Calculated properties

Formula	Space group	System	Theory	Density of states within about 0.4 eV of the Fermi level [states/eV per atom]
Pt3Sn2	Cmcm	neutral Sn vacancy (8-fold site), 30-atom cell	r²SCAN	0.385
NbIr	P4/mmm	-	r²SCAN+SOC	0.828
Y4ZnC2Bi	P-6m2	Zr substitutional on Y (site 2 of 2), 1 out of 16	optB88-vdW	0.636
Ru2NiCuAl4	Cm	Fe substituting for Ni, 1 in 4	HSE06	0.275